Computed values

[rVV10] PtTeO3 [P21/m]: volume = 16.1 Å³ per atom
[PBEsol+SOC] NiAgC4N4 [Cmcm]: largest on-site spin moment = 0.499 μB, largest single-atom μ_orb (magnitude) = 0.034 μB
[SevenNet-l3i5 (machine-learned potential)] Mn4BC [I422]: stiffness matrix element C44 = 74.39 GPa, Poisson's ratio (Voigt–Reuss–Hill average) = 0.311, longitudinal sound velocity vl (polycrystalline) = 6.665 km s⁻¹, polycrystalline shear wave velocity = 3.487 km s⁻¹, θD^el = 564.4 K
[GAM] In2Al2PBi3 [R3m]: ΔHf = 0.39 eV atom⁻¹
[HSE06] Rb3VO4 [I-42m], on the lattice of K3VO4: computed Eg^dir = 5.278 eV
[PBEsol+DMFT] tetragonal copper nitroprusside (FeCuC5N6O): computed band gap Eg = 2.10 eV
[PET-OMAD-S (machine-learned potential)] CsAgAsCl6 [C2], +0.5% uniaxial strain along [001] (remark: without LO-TO splitting): ω_max(Γ) = 273 cm^-1
[PBEsol] InHI [Immm]: computed Eg^dir = 1.582 eV
[TM] Hf6N2O [P-31m], at 7.5 GPa: DOS near EF (about ±0.2 eV) = 0.657 states/eV per atom
[MACE-MPA-0 (machine-learned potential)] Cu2ZrAs2 [P-3m1]: min. optical phonon freq. at Γ (imag. as negative) = 75.01 cm^-1
[PBEsol] CdIn2GeN4 [I-42m]: B0 = 146 GPa
[PBEsol] HfTiMoPt [P4mm]: volume = 16.5 Å³ per atom
[GFN1-xTB (tight binding)] WSSe [R3m], at 4 GPa: volume = 16.6 Å³ per atom
[LDA+SOC] MoCo3 [I4/mmm]: computed band gap Eg = 0.00 eV
[HSE06] Sc3In3YN7 [R3m]: computed band gap Eg = 2.44 eV
[SevenNet-l3i5 (machine-learned potential)] Ba2AuO4 [I4/mmm]: min. optical phonon freq. at Γ (imag. as negative) = 71.75 cm^-1
[GW (G₀W₀@HSE06)] BaSrSn2Te4 [P2/m]: computed Eg^dir = 1.897 eV
[HSE06] Au3AsSe4 [I-42m]: ΔHf = 0.05 eV atom⁻¹
[PBEsol] Ga2SSeTe [Cm] (remark: doubtful): static εr = 12.6
[HSE06+D3(BJ)] MoSSe [Cm], +1.5% biaxial strain in the (100) plane: volume = 18.1 Å³ per atom
[HLE16] Na3TeF [Pm-3m]: mean clamped-ion dielectric constant = 3.207, mean long-wavelength refractive index = 1.791, linear birefringence (e-ray index minus o-ray index) = 0.000
[HSE06] ZrSeTe [C2/m], +1.6% uniaxial strain along [100] (remark: doubtful): computed Eg^dir = 0.429 eV
[MACE-MPA-0 (machine-learned potential)] In2Ga5Sb7 [R3m]: ΔHf = -0.13 eV atom⁻¹
[PET-OMat-S (machine-learned potential)] MgPt2Zn3 [P6/mmm]: volume = 16.7 Å³ per atom